DFT results

Compound	Symmetry	System	Method	Result	experimental value
Be4CN4	P-43m	-	DFT-r2SCAN	ρ_calc 3.05 g/cm^3; E_compound − E_competing phases 611 meV atom⁻¹; cohesive energy per atom 4.99 eV/atom	-
CuGaO	C2/m	-	DFT-r2SCAN	ρ_calc 6.99 g/cm^3; E_compound − E_competing phases 203 meV atom⁻¹; cohesive energy per atom 4.19 eV/atom; density of states at the Fermi energy 0.16 per eV per atom	-
NaHgAs	P63mc	-	r2SCAN+rVV10	ρ_calc 7.50 g/cm^3; E_compound − E_competing phases -1 meV atom⁻¹; cohesive energy per atom 1.99 eV/atom; density of states at the Fermi energy 0.03 per eV per atom	-
C3CrMo3	Pmn2_1	-	DFT-r2SCAN	ρ_calc 8.24 g/cm^3; E_compound − E_competing phases 53 meV atom⁻¹; cohesive energy per atom 6.26 eV/atom; density of states at the Fermi energy 0.33 per eV per atom	-
ScInHfS5	R3m	-	r2SCAN+rVV10	ρ_calc 4.50 g/cm^3; E_compound − E_competing phases 52 meV atom⁻¹; cohesive energy per atom 5.17 eV/atom	-
NbO6V2	C2/m	-	r2SCAN+U	ρ_calc 4.34 g/cm^3; E_compound − E_competing phases 23 meV atom⁻¹	-
Fr4SnTe4	P-42_1c	-	r2SCAN+rVV10	ρ_calc 5.27 g/cm^3; E_compound − E_competing phases 66 meV atom⁻¹	-
BaInNiO4	P-1	-	r2SCAN+U	ρ_calc 6.56 g/cm^3; E_compound − E_competing phases 165 meV atom⁻¹	-
beta-As2Mg3	-	-	DFT-r2SCAN	ρ_calc 3.49 g/cm^3; cohesive energy per atom 2.94 eV/atom	As2Mg3 (cubic, Ia-3): density 3.148 g/cm³ (298 K)
Au5O4V	C2/c	-	r2SCAN+U	ρ_calc 11.19 g/cm^3; E_compound − E_competing phases 58 meV atom⁻¹; density of states at the Fermi energy 0.17 per eV per atom	-
KAlBi	P21/c	-	DFT-r2SCAN	ρ_calc 4.34 g/cm^3; E_compound − E_competing phases 93 meV atom⁻¹; cohesive energy per atom 2.51 eV/atom	-
CoHfN3Y	Pmmn	-	DFT-r2SCAN	ρ_calc 8.86 g/cm^3; cohesive energy per atom 6.14 eV/atom; density of states at the Fermi energy 0.289 per eV per atom	-
BaIrNiO6Rb	R-3m	-	DFT-r2SCAN	ρ_calc 6.90 g/cm^3; E_compound − E_competing phases 22 meV atom⁻¹; cohesive energy per atom 4.71 eV/atom	-
O7Os2Sr2	Fd-3m	-	DFT-r2SCAN	ρ_calc 7.73 g/cm^3; E_compound − E_competing phases 57 meV atom⁻¹; cohesive energy per atom 5.54 eV/atom	-
Cu4MoO5	P4mm	non-spin-polarized	DFT-r2SCAN	ρ_calc 4.57 g/cm^3; cohesive energy per atom 4.54 eV/atom; density of states at the Fermi energy 0.133 per eV per atom	-
CuO6Pt2Sc	P2	-	DFT-r2SCAN	ρ_calc 8.82 g/cm^3; E_compound − E_competing phases 62 meV atom⁻¹; cohesive energy per atom 5.06 eV/atom	-
I2O2W	I4/m	-	r2SCAN+D4	ρ_calc 5.25 g/cm^3; E_compound − E_competing phases 70 meV atom⁻¹	I2O2W (monoclinic): density 6.39 g/cm³ (298 K)
HfSn3Ta2	P2_12_12_1	-	DFT-r2SCAN	ρ_calc 12.00 g/cm^3; E_compound − E_competing phases 110 meV atom⁻¹; cohesive energy per atom 5.40 eV/atom; density of states at the Fermi energy 0.52 per eV per atom	-
AlSn2Bi	Pmm2	-	r2SCAN+rVV10	ρ_calc 7.40 g/cm^3; E_compound − E_competing phases 188 meV atom⁻¹; cohesive energy per atom 3.12 eV/atom; density of states at the Fermi energy 0.41 per eV per atom	-
Sb4As2Te3	P-6m2	-	r2SCAN+rVV10	ρ_calc 5.90 g/cm^3; E_compound − E_competing phases 79 meV atom⁻¹; cohesive energy per atom 2.75 eV/atom; density of states at the Fermi energy 0.09 per eV per atom	-
Ba7O24Tc8	Pm-3m	-	DFT-r2SCAN	ρ_calc 6.90 g/cm^3; E_compound − E_competing phases 32 meV atom⁻¹; cohesive energy per atom 5.70 eV/atom; density of states at the Fermi energy 0.47 per eV per atom	-
As2CuLiMn2	P4/nmm	-	DFT-r2SCAN	ρ_calc 5.29 g/cm^3; E_compound − E_competing phases 46 meV atom⁻¹; cohesive energy per atom 3.40 eV/atom	-
Ni3ZrO5	Pca21	-	r2SCAN+U	ρ_calc 6.18 g/cm^3; E_compound − E_competing phases 44 meV atom⁻¹	-
Ga5O4Ru	P-1	-	DFT-r2SCAN	ρ_calc 7.36 g/cm^3; E_compound − E_competing phases 86 meV atom⁻¹; cohesive energy per atom 4.63 eV/atom; density of states at the Fermi energy 0.03 per eV per atom	-